Calculated properties

Crystal, Space group, System, Method, Remark, Result
Hf1 S2 Te2 Zr1, "P3m1, No. 156", -, PBE+D3(BJ), -, "near-Fermi-level density of states (DOS, window half-width ≈ 0.4 eV) 0.214 states/eV per atom"
Se1 Te1 V1, -, "tantalum substituting for vanadium in a sheet, 25% Ta", PBE, -, "near-Fermi-level density of states (DOS, window half-width ≈ 0.4 eV) 0.477 states/eV per atom; spin polarisation in the vicinity of the Fermi level -13.89 %; net magnetic moment of the simulation cell (spin only) 3.582 μ_B; largest atomic spin magnetic moment 0.923 μ_B"
Mo5 N8 W3, "Pm, No. 6", "neutral oxygen in an interstitial position, 32-atom cell", r2SCAN+rVV10, -, "near-Fermi-level density of states (DOS, window half-width ≈ 0.4 eV) 0.366 states/eV per atom"
LaAg2, Imma, -, r2SCAN, -, "near-Fermi-level density of states (DOS, window half-width ≈ 0.4 eV) 0.754 states/eV per atom"
C1 Mo3 N3 Nb1, "P3m1, No. 156", "neutral niobium-on-molybdenum antisite defect (site 1 of 3), 32-atom cell", rev-vdW-DF2, "doubtful: the average over energy may be far from the value at the Fermi level itself, and can even change the other way", "near-Fermi-level density of states (DOS, window half-width ≈ 0.4 eV) 0.346 states/eV per atom"
Mo4 Sc1 Ta1, "F-43m, No. 216", "tungsten substituting for molybdenum, 25% W", PBE, -, "near-Fermi-level density of states (DOS, window half-width ≈ 0.4 eV) 0.545 states/eV per atom"
Ca3La3CdPb, R-3m, -, PBE, -, "near-Fermi-level density of states (DOS, window half-width ≈ 0.4 eV) 1.040 states/eV per atom"
S2 Se2 Sn1 Zr1, "Pm, No. 6", "neutral missing selenium atom (next to 2 Sn and 1 Zr), 24-atom cell", PBE+D3(BJ), -, "near-Fermi-level density of states (DOS, window half-width ≈ 0.4 eV) 0.156 states/eV per atom"
N4 Sc3 Ti1, "Pm-3m, No. 221", "indium substituting for titanium, 1 in 4", PBE, -, "near-Fermi-level density of states (DOS, window half-width ≈ 0.4 eV) 0.181 states/eV per atom"
Ir1 Mo3 O8, "R-3, No. 148", "neutral missing molybdenum atom, 24-atom cell", PBE, -, "near-Fermi-level density of states (DOS, window half-width ≈ 0.4 eV) 0.416 states/eV per atom; spin polarisation in the vicinity of the Fermi level 24.20 %; net magnetic moment of the simulation cell (spin only) 2.741 μ_B; largest atomic spin magnetic moment 0.651 μ_B"
Hf2CSn MAX phase, -, "indium substituting for tin, 1 in 8", PBEsol, -, "near-Fermi-level density of states (DOS, window half-width ≈ 0.4 eV) 0.343 states/eV per atom"
MoTe2 (molybdenum ditelluride), -, 2D sheet, revPBE, -, "near-Fermi-level density of states (DOS, window half-width ≈ 0.4 eV) 0.292 states/eV per atom"